Calculated properties

## SrMo6Se8 in R-3, P substituting for Se (3-fold site), 1 in 16
r2SCAN results
density of electronic states g(E) within roughly 0.4 eV on either side of the Fermi level: 0.393 states/eV per atom

## Nb3Te in Pm-3n, I substituting for Te, 1 in 8
optB88-vdW results
density of electronic states g(E) within roughly 0.4 eV on either side of the Fermi level: 0.571 states/eV per atom

## Ga₇P₆As in Cm, Ge dopant on a P site (site 4 of 6), 1 in 12
HSE06 results
remark: doubtful: it includes the strain energy of another functional's geometry
substitution energy E_sub: 2.0 eV

## δ-Pd2Al3 in P-3m1, Be substituting for Pd, 1 in 18
LDA results
remark: doubtful: it includes the strain energy of another functional's geometry
substitution energy E_sub: 2.2 eV

## Ti₅As₂S in Pbam
PBEsol results
density of electronic states g(E) within roughly 0.4 eV on either side of the Fermi level: 0.762 states/eV per atom

## SrAu₄As₂ in P4₂/mnm, neutral As vacancy defect, 28-atom cell
HSE06 results
density of electronic states g(E) within roughly 0.4 eV on either side of the Fermi level: 0.211 states/eV per atom

## Y₅Hf₃N₈ in R3̄m
WC results
density of electronic states g(E) within roughly 0.4 eV on either side of the Fermi level: 0.190 states/eV per atom

## TiMoB₄ in P6/mmm, O dopant on a B site, 1 in 16
MS-PBEl results
density of electronic states g(E) within roughly 0.4 eV on either side of the Fermi level: 0.304 states/eV per atom

## Ag₃GaBi₃S₈ in R3̄m, neutral Ag self-interstitial, 30-atom cell, from the pure elements
PET-OMAD-S (machine-learned potential) results
defect formation energy: -0.4 eV

## La3Ag2NiGa2Sn in Amm2
r2SCAN results
mean Ga–neighbor distance (12 nearest neighbors): 3.134 Å

## WC-type HfS, (112̄0) facet, 11.7 Å film
r2SCAN results
average nearest-neighbor distance ⟨d_NN⟩: 2.572 Å
film thickness measured between the outermost atomic centers: 10.43 Å
min. internuclear distance: 2.528 Å

## MgHfCuZn in F4̄3m
r²SCAN+SOC results
calculated band gap: 0.0 eV